## silicon (Si) (Fd-3m), ordered alloy with Mg substituting for 1 of 16 Si atoms, cell formula Si15Mg, SG F-43m, charge 0, shear plane (111), shear direction [11-2], other σij = 0
PBEsol results
true shear stress (at 1.4% shear strain): 0.38 GPa
true shear stress (at 2.4% shear strain): 0.66 GPa
true shear stress (at 3% shear strain): 0.80 GPa
true shear stress (at 3.5% shear strain): 0.93 GPa
true shear stress (at 4.4% shear strain): 1.15 GPa
true shear stress (at 4.8% shear strain): 1.25 GPa

## molybdenum (Mo) (Im-3m), shear plane (112), shear direction [-1-11], remaining stresses zero
r2SCAN results
true shear stress (at 1.4% shear strain): 1.89 GPa
true shear stress (at 3.5% shear strain): 4.80 GPa
true shear stress (at 7% shear strain): 9.29 GPa
true shear stress (at 10.5% shear strain): 13.0 GPa
true shear stress (at 14% shear strain): 15.6 GPa
true shear stress (at 17.5% shear strain): 16.5 GPa

## hafnium oxide (HfO2) (P21/c), baddeleyite structure, a < b < c, β = 100°, (011)[100] shear, all other stress components relaxed
PBEsol results
true shear stress (at 1.4% shear strain): 1.47 GPa
true shear stress (at 3.5% shear strain): 3.63 GPa
true shear stress (at 7% shear strain): 7.05 GPa
true shear stress (at 10.5% shear strain): 10.2 GPa
true shear stress (at 12.2% shear strain): 11.6 GPa
true shear stress (at 14% shear strain): 12.8 GPa

## gallium arsenide (GaAs) (F-43m), ordered alloy with Sb substituting for 1 of 4 As atoms, cell formula Ga4As3Sb, SG P-43m, charge 0, shear plane (111), shear direction [11-2], other σij = 0
PBEsol results
true shear stress (at 1.4% shear strain): 0.44 GPa
true shear stress (at 3.5% shear strain): 1.06 GPa
true shear stress (at 7% shear strain): 1.99 GPa
true shear stress (at 10.5% shear strain): 2.77 GPa
true shear stress (at 14% shear strain): 3.41 GPa
true shear stress (at 17.5% shear strain): 3.88 GPa

## AlN (P63mc), wurtzite structure, in shear on (10-10) along [0001], other stresses relaxed
RPBE results
remark: past the first instability in r2SCAN
true shear stress (at 28% shear strain): 26.3 GPa
true shear stress (at 30.6% shear strain): 27.0 GPa
true shear stress (at 31.5% shear strain): 27.2 GPa
true shear stress (at 33.2% shear strain): 26.2 GPa

## InP (F-43m), ordered alloy with C on 1 of 8 In sites, neutral In7CP8 cell of symmetry F-43m, in shear on (111) along [11-2], other stresses relaxed
RPBE results
true shear stress (at 21% shear strain): 2.53 GPa
true shear stress (at 22.8% shear strain): 2.48 GPa
true shear stress (at 24.5% shear strain): 2.04 GPa

## gold (Au) (Fm-3m), shear plane (111), shear direction [-1-12], remaining stresses zero
r2SCAN results
remark: past the first instability in r2SCAN
true shear stress (at 10.5% shear strain): 1.55 GPa
true shear stress (at 12.2% shear strain): 1.64 GPa
true shear stress (at 14% shear strain): 1.69 GPa
true shear stress (at 15.7% shear strain): 1.70 GPa
true shear stress (at 17.5% shear strain): 1.68 GPa
true shear stress (at 21% shear strain): 1.52 GPa

## zirconium diboride (ZrB2) (P6/mmm), AlB2 prototype, fully relaxed shear in the (11-22)[-1-123] slip system
r2SCAN results
true shear stress (at 21% shear strain): 35.1 GPa
true shear stress (at 24.5% shear strain): 38.5 GPa
true shear stress (at 28% shear strain): 40.7 GPa
true shear stress (at 31.5% shear strain): 41.4 GPa
true shear stress (at 35% shear strain): 41.4 GPa
true shear stress (at 38.5% shear strain): 40.7 GPa

## boron nitride (BN) (F-43m), shear plane (111), shear direction [-1-12], remaining stresses zero
PBEsol results
true shear stress (at 1.4% shear strain): 4.88 GPa
true shear stress (at 3.5% shear strain): 12.5 GPa
true shear stress (at 7% shear strain): 25.7 GPa
true shear stress (at 10.5% shear strain): 39.5 GPa
true shear stress (at 14% shear strain): 53.4 GPa
true shear stress (at 17.5% shear strain): 67.0 GPa

## platinum (Pt) (Fm-3m), shear plane (001), shear direction [110], remaining stresses zero
RPBE results
remark: sensitive to the electronic smearing
true shear stress (at 1.4% shear strain): 0.72 GPa
true shear stress (at 3.5% shear strain): 1.75 GPa

## germanium (Ge) (Fd-3m), shear plane (111), shear direction [-1-12], remaining stresses zero
PBEsol results
true shear stress (at 21% shear strain): 7.63 GPa
true shear stress (at 22.3% shear strain): 7.72 GPa

## zinc oxide (ZnO) (P63mc), B4 structure, fully relaxed (pure) shear in the (11-20)[0001] system
PBEsol results
true shear stress (at 21% shear strain): 7.54 GPa
true shear stress (at 24.5% shear strain): 8.66 GPa

## CdTe (F-43m), in shear on (111) along [1-10], other stresses relaxed
PBEsol results
true shear stress (at 21% shear strain): 1.76 GPa
true shear stress (at 24.5% shear strain): 1.90 GPa
true shear stress (at 28% shear strain): 1.99 GPa
true shear stress (at 31.5% shear strain): 2.05 GPa
true shear stress (at 35% shear strain): 2.07 GPa
true shear stress (at 38.5% shear strain): 2.00 GPa

## carbon (C) (Fd-3m), ordered alloy with Ga substituting for 1 of 16 C atoms, cell formula C15Ga, SG F-43m, charge 0, shear plane (111), shear direction [11-2], other σij = 0
PBEsol results
true shear stress (at 21% shear strain): 49.8 GPa
true shear stress (at 23.2% shear strain): 50.9 GPa
true shear stress (at 24% shear strain): 51.0 GPa
true shear stress (at 24.5% shear strain): 51.1 GPa
true shear stress (at 25.4% shear strain): 49.6 GPa

## nickel (Ni) (Fm-3m), shear plane (111), shear direction [11-2], remaining stresses zero
PBEsol results
true shear stress (at 1.4% shear strain): 1.13 GPa
true shear stress (at 3.5% shear strain): 2.65 GPa
true shear stress (at 7% shear strain): 4.54 GPa
true shear stress (at 10.5% shear strain): 5.68 GPa
true shear stress (at 12.2% shear strain): 5.99 GPa
true shear stress (at 14% shear strain): 6.12 GPa

## molybdenum disilicide (MoSi2) (I4/mmm), C11b-type, stress-relaxed (110)[1-11] shear, constant hydrostatic P = 4 GPa, stress and strain referenced to the unsheared crystal at P
PBEsol results
true shear stress (at 21% shear strain): 30.0 GPa
true shear stress (at 24.5% shear strain): 31.1 GPa
true shear stress (at 28% shear strain): 30.6 GPa
true shear stress (at 31.5% shear strain): 28.0 GPa

## tantalum (Ta) (Im-3m), shear plane (112), shear direction [-1-11], remaining stresses zero
r2SCAN results
remark: past the first instability in r2SCAN
true shear stress (at 17.5% shear strain): 6.15 GPa
true shear stress (at 19.1% shear strain): 6.19 GPa
true shear stress (at 21% shear strain): 6.13 GPa
true shear stress (at 24.5% shear strain): 5.52 GPa

## aluminum (Al) (Fm-3m), shear plane (111), shear direction [-1-12], remaining stresses zero
r2SCAN results
remark: past the first instability in r2SCAN
true shear stress (at 17.5% shear strain): 6.54 GPa
true shear stress (at 21% shear strain): 6.95 GPa
true shear stress (at 22.6% shear strain): 6.98 GPa
true shear stress (at 24.5% shear strain): 6.93 GPa
true shear stress (at 28% shear strain): 6.63 GPa

## gallium nitride (GaN) (P63mc), B4 structure, fully relaxed (pure) shear in the (11-22)[-1-123] system
RPBE results
true shear stress (at 1.4% shear strain): 1.59 GPa
true shear stress (at 3.5% shear strain): 3.92 GPa
true shear stress (at 7% shear strain): 7.60 GPa
true shear stress (at 10.5% shear strain): 10.9 GPa
true shear stress (at 14% shear strain): 13.7 GPa
true shear stress (at 17.5% shear strain): 16.0 GPa

## lanthanum oxide (La2O3) (P-3m1), A-type structure, in shear on (11-20) along [0001], other stresses relaxed
r2SCAN results
remark: the indices depend on the axes' setting, which may be turned 180° about c from the usual one
true shear stress (at 21% shear strain): 5.83 GPa
true shear stress (at 24.5% shear strain): 5.98 GPa
true shear stress (at 28% shear strain): 6.13 GPa
true shear stress (at 31.5% shear strain): 6.23 GPa
true shear stress (at 35% shear strain): 6.25 GPa
true shear stress (at 36.8% shear strain): 6.18 GPa

## tungsten (W) (Im-3m), shear plane (112), shear direction [11-1], remaining stresses zero
RPBE results
remark: past the first instability in r2SCAN
true shear stress (at 31.5% shear strain): 24.4 GPa
true shear stress (at 35% shear strain): 25.2 GPa
true shear stress (at 38.5% shear strain): 25.2 GPa
true shear stress (at 42% shear strain): 24.5 GPa

## silica (SiO2) (P3121), α-quartz phase, sheared on the (01-11) plane in the [2-1-10] direction, remaining stresses relaxed to zero
r2SCAN results
remark: the indices depend on the axes' setting, which may be turned 180° about c from the usual one
true shear stress (at 1.4% shear strain): 0.40 GPa
true shear stress (at 3.5% shear strain): 1.03 GPa
true shear stress (at 7% shear strain): 2.17 GPa
true shear stress (at 10.5% shear strain): 3.58 GPa
true shear stress (at 14% shear strain): 5.37 GPa
true shear stress (at 17.5% shear strain): 7.48 GPa

## silicon nitride (Si3N4) (P63/m), β-Si3N4 structure, (10-10)[-12-10] shear, other stress components relaxed
r2SCAN results
remark: past the peak, where the crystal may have given way
true shear stress (at 27.1% shear strain): 23.1 GPa

## tantalum nitride (TaN) (Fm-3m), shear plane (001), shear direction [110], remaining stresses zero
PBEsol results
remark: in r2SCAN the structure is unstable, or nearly so, even before it's strained
true shear stress (at 35% shear strain): 24.3 GPa
true shear stress (at 38.5% shear strain): 27.2 GPa
true shear stress (at 42% shear strain): 28.3 GPa
true shear stress (at 43.8% shear strain): 27.8 GPa
true shear stress (at 45.5% shear strain): -2.76 GPa